Computed values

Formula	Space group	System	Functional	Remark	Ionization potential [eV]	measured
ordered Mg0.5Cd0.25Zn0.25O	P3m1	(11-20)-oriented surface, 8.4 Å thick layer	PBE	-	5.66	-
corundum-type indium sesquioxide	R-3c	(0001)-oriented surface, 12.3 Å thick layer	r2SCAN+rVV10	-	6.55	In2O3 (Ia-3): ionisation energy 8.15 eV
α-quartz germanium oxide	-	(0001)-oriented surface, 9.6 Å thick layer	r2SCAN	-	8.71	-
BaClBr	P4/nmm	(100)-oriented surface, 7.4 Å thick layer	PBE0@PBE	-	8.39	-
galena (lead sulphide)	-	(001)-oriented surface, 9.0 Å thick layer	PBEsol	-	4.48	PbS (Fm-3m): ionisation energy 5 eV (photoemission threshold)
rock salt barium monotelluride	-	(110)-oriented surface, 4.9 Å thick layer	PBE	-	4.24	BaTe (cubic, Fm-3m): ionisation energy 4.8 eV (298 K, photoelectric threshold)
α-quartz SiO2	P3221	(0001) surface, 7.3 Å film	HSE06@PBE	-	9.88	SiO2 (amorphous): ionisation energy 9.4 eV
antimony(III) sulfide	R-3m	two-dimensional crystal, layer count 2	HSEsol	-	5.95	-
InGaP2	P3m1	(11-20) surface, 8.0 Å film	r2SCAN	-	5.67	-
YScN2	P4/mmm	(110)-oriented surface, 4.7 Å thick layer	r2SCAN	-	2.88	-
zinc-blende SiGe	F-43m	(110) surface, 6.0 Å film, hydrogen-capped	r2SCAN	-	4.91	-
ordered Mg0.2Cd0.8Se	I-4m2	(100)-oriented surface, 6.4 Å thick layer	PBEsol	-	5.62	-
B3 magnesia	-	(110)-oriented surface, 6.5 Å thick layer	r2SCAN	-	5.80	MgO (Fm-3m): ionisation energy 6.7 eV (MIES)
ordered InTe0.5Se0.5	-	substitutional P impurity at the Te site in a sheet, dopant: P, 25%	WC	doubtful	5.37	-
ordered Sc0.5Ga0.5N	P3m1	(11-20)-oriented surface, 5.0 Å thick layer	PBEsol	-	4.48	-
In3PAsSb	Imm2	(010)-oriented surface, 8.7 Å thick layer	PW91	-	4.71	-
In2ClBr	Amm2	sheet, 1 layer	rev-vdW-DF2	doubtful	5.12	-
Bi2Se3	-	sheet	PBEsol+D3(BJ)	-	6.02	-
HfSiO4	I41/amd	(110) surface, 7.0 Å film	PBEsol	-	7.88	-
ordered Sc0.25In0.25Al0.5N	P3m1	(11-20)-oriented surface, 6.6 Å thick layer	PBE	-	4.82	-
BiSbSeTe2	-	two-dimensional crystal	PBEsol	-	5.13	-
W3S4Se2	Cm	two-dimensional crystal, layer number N = 1	PBE+D3(BJ)	doubtful	5.73	-
rhombohedral caesium germanium chloride	R3m	(11-20)-oriented surface, 11.6 Å thick layer	HSE06@PBE	-	6.23	-
MgZnO2	Cm	(010) surface, 5.0 Å film	HSE06@PBE	-	7.07	-
scandium monophosphide	P6_3/mmc	(11-20)-oriented surface, 3.7 Å thick layer	PBEsol	-	5.35	-
potassium hydride	Fm-3m	(110)-oriented surface, 7.9 Å thick layer	LAK	-	3.65	-
ferroelectric LiNbO3	R3c	(11-20) surface, 10.3 Å film	LDA	-	7.16	-
KLuF4	R-3m	(11-20) surface, 3.9 Å film	HSE06@PBE	-	9.89	-
HfPt2S6	C2/m	two-dimensional crystal, layer number N = 1	PBE+D3(BJ)	-	6.03	-
InGaAlAs3	P3m1	(11-20)-oriented surface, 6.2 Å thick layer	PBEsol	-	5.13	-
lithium magnesium nitride	-	thin (101)-oriented layer, ca. 12 Å thick, outermost lithium exchanged for copper	PBEsol	-	3.49	-
ordered Ga0.5Al0.5As	P3m1	(11-20)-oriented surface, 10.0 Å thick layer	PBE+D3	-	5.20	-